Computed values

According to r2SCAN, the (001) surface of GeSiO4 (P21) (21.1 Å film) has a surface formation energy of 1.74 J m-2.

At the PW91 level, a (001) slab of Na (Pm3̄n) (7.5 Å film) (remark: doubtful: it includes the strain energy of another functional's geometry) shows a surface formation energy of 0.21 J m-2. In the lab, Na (bcc, Im-3m) shows a mean surface energy of 0.273 J/m² (polycrystal, ultrasonic measurement).

According to PET-OMat-S (machine-learned potential), the (10-10) surface of MgS (P63mc) (10.5 Å film) has a surface formation energy of 0.84 J m-2.

According to PBE, a (101̄0) slab of TaCu (R3̄m) (4.8 Å film) has a surface formation energy of 1.82 J m-2.

At the r2SCAN level, the (110) surface of MgTe (Fm-3m) (12.5 Å film) shows a surface formation energy of 0.53 J m-2.

According to PBEsol+D3(BJ), a (112̄0) slab of In₂AsSb (P3m1) (9.0 Å film) (remark: doubtful: it includes the strain energy of another functional's geometry) has a surface formation energy of 0.59 J m-2.

At the MEAM (force field) level, a (100) slab of Cr₃Fe₂ (C2/m) (11.4 Å film) shows a surface formation energy of 2.29 J m-2.

According to LDA, a (001) slab of FeSi-type RuGe (12.0 Å film) has a surface formation energy of 2.01 J m-2.

According to PET-OMAD-S (machine-learned potential), the (001) surface of PdSi (Pmmn) (20.0 Å film) has a surface formation energy of 1.21 J m-2.

At the PBE level, a (100) slab of PtCuAl₄ (I422) (12.3 Å film) shows a surface formation energy of 1.34 J m-2.

According to PBE, a (100) slab of Ca₆AuMg (C2/m) (11.8 Å film) has a surface formation energy of 0.40 J m-2.

At the PBE level, the (111) surface of L12 ScAl3 (Pm-3m) (14.1 Å film) (remark: doubtful: it includes the strain energy of another functional's geometry) shows a surface formation energy of 1.23 J m-2.